First-principles data

CsAgBiBr6 in C2 was studied in r²SCAN+rVV10, where its energy separation to the next valence band of the same spin equals 0.22 eV.
ordered Rb1.5Li0.5MnBr4 in P-3m1 was studied in r²SCAN+U+rVV10, where its energy separation to the next valence band of the same spin equals 0.00 eV.
Within r²SCAN+rVV10, Rb3Bi3NpS8 in R-3m is found to have an energy separation to the next valence band of the same spin of 0.21 eV.
YWO4 in C2 was studied in r²SCAN+U, where its energy separation to the next valence band of the same spin equals 0.55 eV.
Within DFT-r2SCAN, Tl2YPuO6 in Fm-3m is found to have an energy separation to the next valence band of the same spin of 0.57 eV.
Cu2As2O7 in C2/m was studied in DFT-r2SCAN, where its energy separation to the next valence band of the same spin equals 0.61 eV.
MgFeGa4O8 in Cm was studied in r²SCAN+U, where its energy separation to the next valence band of the same spin equals 0.79 eV.
Rb2MnBrCl5 in I4mm was studied in r²SCAN+U+rVV10, where its energy separation to the next valence band of the same spin equals 0.00 eV.